First-principles data

Calculations on methoxo(methyl)bis(methylcyclopentadienyl)hafnium adsorbed on a full inhibitor layer of trimethoxy(propyl)silane (bound by Si(nPr)(OMe)3 + H* → SiC5H13O2* + CH4O; 2.5 per nm²), less one molecule per cell, on OH-terminated amorphous HfO2 (6.7 OH nm⁻²) (supercell area 1.19 nm², p_gas = 10 Pa) with transition-state theory on rev-vdW-DF2//r2SCAN+rVV10 (remark: not checked against measurements; one patch of a glass that a learned potential made; with estimated vibrations) yield a log10 of the equilibrium fractional coverage by the intact molecule, ignoring reactions (250 °C) of -6.4.
With binary-encounter-Bethe (BEB) theory on Hartree-Fock orbitals with an ωB97M-V threshold, we obtain for gaseous Sn(NMe2) (name: (dimethylamido)tin) (remark: not checked against measurements) an electron-impact ionization rate coefficient (Maxwellian electrons, kT = 2 eV) of 1.7e-15 m³/s, an electron-impact ionization rate coefficient (Maxwellian electrons, kT = 3 eV) of 7.4e-15 m³/s, an electron-impact ionization rate coefficient (Maxwellian electrons, kT = 5 eV) of 3e-14 m³/s and an electron-impact ionization rate coefficient (Maxwellian electrons, kT = 10 eV) of 1.1e-13 m³/s.
Calculations on a vacancy of Pb paired with a vacancy of O at the head-to-tail 90° domain wall on (101) in tetragonal PbTiO3 (charge 0, defect at (0, 0, 0) and (-0.5, -0.5, 0) of the non-polar parent's cell, one defect per 89 Å² of wall) with HSE06 on r2SCAN+rVV10 geometries (remark: not checked against measurements) yield a binding energy to the wall (positive if they attract) of 0.332 eV and a size of its energy difference between the two domains of 0.421 eV.
Calculations on an In atom (with a share of the trapped electrons; neighbours O at 2.10, 2.10, 2.20, 2.29 and 2.42 Å; nearest metal Ga at 3.16 Å; 2.12 Å from the defect) at an O vacancy (charge 0; the missing O was bonded to 1 In, 1 Ga and 1 Zn; nearest metals Ga at 1.8 Å, In at 2.1 Å, Zn at 2.4 Å, Ga at 2.8 Å and Ga at 3.2 Å) in InGaZnO4 in the amorphous state with r²SCAN (remark: such values missed their lab check, which had only other elements; a learned potential made the glass; it may ionize in a larger cell; the sign means little, as η is near 1) yield a quadrupole coupling C_Q of ¹¹⁵In of -251 MHz and a field-gradient asymmetry η of 0.85.
Calculations on the reaction CH3NH2* → CH2NH2* + H* on Si-terminated HfSi(210) (axes b < c < a) with RPBE//rev-vdW-DF2 (remark: not checked against measurements) yield a reaction energy (each species adsorbed separately) of 1.06 eV.
With rev-vdW-DF2//r2SCAN+rVV10, we obtain for the reaction N-H* + AlCl3 → N-AlCl2* + HCl (first ligand exchange) on (101) face of low cristobalite (SiO2) carrying 4.9 NH2 per nm² (1.63 nm² surface cell) (remark: r2SCAN+rVV10 missed its lab check on barriers; a higher saddle may lie on the way; the surface is metastable, as it has a lower form) an activation barrier (from the adsorbed state) of 1.10 eV, a transition-state energy (relative to the separated reactants) of -1.05 eV, a reverse barrier (from the adsorbed products) of 0.20 eV and an overall barrier (largest rise from any state to a later one, desorption included) of 1.38 eV.
Calculations on the reaction CCTBA → Co2(CO)5(C6H10)* + CO* (CCTBA = dicobalt hexacarbonyl tert-butylacetylene) on bare ruthenium(0001) (supercell area 1.01 nm², p_gas = 10 Pa) with transition-state theory on optB88-vdW//r2SCAN+rVV10 (remark: r2SCAN+rVV10 missed its lab check on sticking probabilities; a lower path may exist; other bonds change too; the adsorbed molecule has a nearly broken bond; the product can fall back, so it assumes a further step that takes 1 s; with estimated vibrations) yield a log10 of the net rate per site in s⁻¹, ignoring competing reactions (150 °C) of 4.1, a log10 of the net rate per site in s⁻¹, ignoring competing reactions (250 °C) of 4.1, a log10 of the net rate per site in s⁻¹, ignoring competing reactions (350 °C) of 4.0 and a log10 of the net rate per site in s⁻¹, ignoring competing reactions (450 °C) of 3.8.
Calculations on the OH⁻-induced splitting of the Si–Si linkage in Si(OH)3-SiH3 (a molecular model of silicon) in water with N(CH3)4⁺ present (associative route in 1 M pre-associated etchant with 3 extra explicit solvent waters) with LC-ωPBE-D3(BJ)/SMD//B3LYP-D4 (remark: this method missed its lab check) yield a Gibbs energy of the product complex relative to the separated reactants (25 °C) of -115.9 kJ/mol.